Q: What does r²SCAN give for GdFe2Ni3 (space group P6/mmm)?
A: The heat of formation is -0.2 eV atom⁻¹.